First-principles data

compound, symmetry, system, method, remark, result
Sr4CaTe5, R-3m, on the lattice of Ba4CaTe5, HSE, -, calculated energy gap 2.72 eV
Pb3Be2S5 (lead beryllium sulfide), I4/mmm, -, MACE-MPA-0 (machine-learned potential), doubtful: it relaxed to a cell whose proportions differ from the given one's by over 8%, lowest zone-center optical phonon frequency (negative if imaginary) -357.7 cm-1
hcp Ta, P63/mmc, -, PET-OMat-S (machine-learned potential), without LO-TO splitting, highest phonon wavenumber at q = 0 (without LO–TO splitting) 182 cm-1
BaCaSnAs2, Cmc21, -, PET-MAD-S 1.6 (machine-learned potential), -, lowest zone-center optical phonon frequency (negative if imaginary) 36.34 cm-1
Pt3CuGe6 (platinum copper germanide), R-3m, -, r²SCAN, -, N(E) within ~0.2 eV of E_F 0.309 states/eV per atom
CdCrRh4Ga2, P4/mmm, -, r²SCAN, -, calculated energy gap 0.00 eV
Zr3TiO8, I-42m, +1.6% biaxial strain in the (001) plane, optB88-vdW, doubtful, conduction-band effective mass 1.49 m₀
PbFe2ZrO6 (lead iron zirconium oxide), R32, at the lattice parameters of PbAl2ZrO6, HSE, -, net magnetic moment μ 1.00 μB per atom